First-principles data

the gas-phase dissociative ionization e⁻ + BF(OH)2 → BF(OH) + OH⁺ + 2 e⁻ | CCSD(T)//ωB97X-D3(BJ) (remark: not checked against measurements) | thermodynamic threshold energy at 0 K: 19.28 eV
zincblende SiC, N_C, in its lowest form at each charge | hybrid DFT (HSE06) (remark: not checked against measurements) | relaxation volume ΔV_rel of the +1 charge state, Fermi energy at the valence band edge: -2.8 Å3 | relaxation volume for q = +1, EF at the CBM: -3.2 Å3 | dE_f/dε_∥ ((001) biaxial strain, tension positive, charge state +1, EF = E_VBM): 55 meV/% | dE_f/dε (uniaxial stress ∥ [110], tensile ε > 0, q = +1, EF = E_VBM): 29 meV/%
gaseous RhI, name: rhodium monoiodide | PBE0-D3(BJ)//ωB97X-D3(BJ) (remark: not checked against measurements; includes a large, rough spin-orbit shift) | vertical ionization energy: 8.23 eV
gas-phase reaction TiCl2(OiPr)2 → TiCl2(OiPr) + OiPr | PBE0-D3(BJ) (remark: not checked against measurements) | bond dissociation enthalpy at 298 K: 386.4 kJ/mol | entropy of reaction at 298 K and 1 bar: 200 J/(mol K)
TiSi (space group Pnma), randomly placed Ti atoms on Si sites, 12.0 per 100 lattice sites, or 24% of the Si sites | DFT-PBEsol (remark: the lattice partly rebuilt itself on relaxing; a cell changed shape, which a film might not allow) | minimum Si–Si nearest-neighbor distance: 2.35 Å | closest Si···Ti contact: 2.42 Å | minimum Ti–Ti nearest-neighbor distance: 2.42 Å
gaseous InCl2(OSiMe3)⁺, doublet, cation of: dichloro(trimethylsiloxo)indium | ωB97X-D3(BJ) | net atomic charge of indium in the Hirshfeld scheme: 0.80 e | least positive Hirshfeld charge at a single Cl center: -0.17 e | most positive stockholder (Hirshfeld) charge of any Cl atom: -0.14 e | Hirshfeld charge on the trimethylsiloxo ligand: 0.51 e | net Hirshfeld spin population at the In site: 0.00 | unpaired spin population on each chlorine from Hirshfeld analysis: 0.00
Σ65 (970)[001] symmetric tilt grain boundary in bcc Ta | DFT (r2SCAN) | nearest-neighbor Ta-Ta distance (shortest): 2.62 Å
MoO on the Mo/Si-terminated (110) surface of tetragonal MoSi₂ | r2SCAN+rVV10//rev-vdW-DF2 (remark: the same calculation in rev-vdW-DF2 missed its lab check) | formation energy (reference species: Mo(s), H₂O(g), H₂(g)): 0.80 eV
amorphous GaZnO_x (Ga/Zn = 1/1), Zn atom (bonded to 4 O at 1.93 to 2.02 Å), defect-free, quenched sample 1 | DFT (r2SCAN) (remark: such values missed their lab check; a learned potential made the glass) | ⁶⁷Zn NMR quadrupolar coupling parameter C_Q: 15.5 MHz | η (EFG): 0.40
free-standing 2H-phase MoS₂ monolayer with one S atom replaced by NO | rev-vdW-DF2 (remark: the same atoms are lower as another defect; such values missed their lab check) | ε(1+/0) − Ev: -0.20 eV | Ec − ε(1+/0): 1.93 eV | position of the +1/0 defect transition level relative to E_vac: -6.36 eV | ε(0/1−) − Ev: 0.97 eV | Ec − ε(0/1−): 0.75 eV | position of the 0/-1 defect transition level relative to E_vac: -5.19 eV
gaseous SiH3(NHMe)⁺, doublet, cation of: (methylamino)silane | ωB97X-D3(BJ) | θ_max(H–Si–N): 103 degrees
a free-standing (111) film of 8 cation layers cut from polar orthorhombic (Pca21) Hf0.5Zr0.5O2, polar axis c, Hf and Zr in alternate planes, with 4 H2O taken up on each face per 45 Å² cell | r2SCAN on r2SCAN+rVV10 geometries (remark: not checked against measurements; includes the effect of the field from its faces' net charge) | surface excess energy per unit area relative to the parent crystal and gaseous H₂O at 0 K, averaged over both sides: -0.131 J m-2 | relative energy ΔE taking the bulk m-phase (P21/c) and isolated H₂O at 0 K as zero: 31.5 meV per cation
fluorinated α-Al₂O₃(0001) with 15.3×10¹⁴ F/cm², reaction AlCl* + F* + HCl(g) → AlCl2* + HF(g) at a top Al atom (originally bonded to 3 O and 3 F), 1.37 nm² cell | RPBE//r2SCAN+rVV10 (remark: not checked against measurements; a state may be metastable) | reaction energy of the ligand's uptake: 1.49 eV
P21/m AuAl(010) with one adsorbed O atom per cell, 160 Å² surface cell, cell with β = 92° | PBEsol + SOC + Boltzmann transport (remark: the same calculation in r2SCAN missed its lab check on pure metals; includes a change of the whole surface's reconstruction; a wider cell would probably scatter more) | surface diffuseness 1 − p (0 = fully specular): 0.421 | resistivity increase due to surface scattering times film thickness, per surface, for thick films, averaged over the direction of current flow: 8.82 μΩ cm nm | surface-scattering contribution to the resistivity–thickness product per surface, thick-film limit, current along [100]: 11.14 μΩ cm nm | added resistivity times thickness per surface of a thick film (current perpendicular to [100]): 6.51 μΩ cm nm | diffuse scattering cross-section per defect, σ_diff: 31.7 Å² | defect contribution to resistivity times film thickness, relative to the clean surface and normalized to 1 defect/nm²: 6.64 μΩ cm nm
gas-phase reaction HfCl3(O2CH) → HfCl3 + O2CH | r2SCAN-D4//PBE0-D3(BJ) (remark: not checked against measurements) | bond dissociation enthalpy at 298 K: 497.6 kJ/mol
dissociation of an isolated PH(OH) molecule into P(OH) and H⁻ upon capture of a free electron | PBE0-D3(BJ)//ωB97X-D3(BJ) (remark: not checked against measurements) | thermodynamic threshold energy at 0 K: 2.45 eV
wurtzite AlN co-doped with Be (12.5% of cation sites) and Ti (12.5% of cation sites), stress-free, one quasi-random Al36Be6Ti6N48 cell, single domain | DFT-PBEsol (remark: not checked against measurements) | stiffness coefficient C11: 345 GPa | stiffness coefficient C12: 141 GPa | stiffness coefficient C13: 124 GPa | stiffness coefficient C33: 260 GPa | stiffness coefficient C44: 105 GPa
splitting of chemisorbed SiH₂F₂ into adsorbed SiH₂F and a fluorine adatom on Si-terminated C54-type TiSi₂(111) | rev-vdW-DF2 (remark: not checked against measurements) | reaction energy E_rxn, non-interacting separate adsorbates: 0.20 eV
a-Si₃N₄ with an areal density of 4.3 per nm² for NH₂ and 4.3 per nm² for NH, tetrakis(ethylmethylamido)hafnium adsorbed on a full inhibitor layer of acetylacetone (enol) (bound by Hacac + NH2* → C5H7O2* + NH3; 3.4 per nm²), less one molecule per cell,, 1.16 nm² cell, gas at 10 Pa | transition-state theory on r2SCAN+rVV10 (remark: not checked against measurements; crowded by its periodic images; one patch of a glass that a learned potential made; the slab has a lower form; with estimated vibrations) | base-10 logarithm of the equilibrium fractional coverage of the intact adsorbate at 250 °C, without reactions: -7.0
Cl/Si(001)-(2×1) with rebonded SB-type steps, reaction GeH4(g) + Cl* → H* + GeH3Cl(g) (exchange with a surface group; the two bonds swap partners) at a surface Si atom that is rebonded to a step, 4.73 nm² cell | HSE06-D3(BJ)//r2SCAN+rVV10 (remark: not checked against measurements) | forward reaction barrier from the adsorbed state: 1.64 eV | ETS relative to separated reactants: 1.31 eV | Ea,rev (from adsorbed products): 1.30 eV | overall activation energy, largest rise from any state to a later one, with desorption included: 1.64 eV
tetragonal HfSiO₄ (space group I4₁/amd), v_Si, charge -1, spin 1/2, about C1 symmetry, nucleus: Si with 4 O at 1.63 Å, 2.91 Å from the atom with the most spin | hybrid DFT (HSE06) | N↑ − N↓ in the atom's Voronoi cell: 0.000 electrons
wurtzite AlN doped with 16.7% B on the cation sites, (0001) film at +2% biaxial strain, one quasi-random Al40B8N48 cell, lowest unconstrained path found for polarization reversal in 48 formula units | HSE06 on r2SCAN+rVV10 geometries (remark: not checked against measurements) | switching barrier Eb: 72.1 meV per formula unit
gas-phase dissociative electron attachment e⁻ + tBuOH → (CH3)2COH⁻ + CH3, parent molecule: tert-butanol | CCSD(T)//ωB97X-D3(BJ) (remark: not checked against measurements) | thermodynamic threshold energy at 0 K: 3.64 eV
the reaction Al(N(CH3)2)2* + RuCl4* → Al(N(CH3)2)2Cl* + RuCl3* on Al-terminated RuAl(100) | harmonic transition-state theory on RPBE//rev-vdW-DF2 (remark: close to its periodic image, so may depend on the cell's size) | log10 of the forward rate constant in s⁻¹ at 200 °C, per site at unit coverages: 8.3 | log10 of the forward rate constant in s⁻¹ at 300 °C, per site at unit coverages: 9.0 | log10 of the forward rate constant in s⁻¹ at 400 °C, per site at unit coverages: 9.5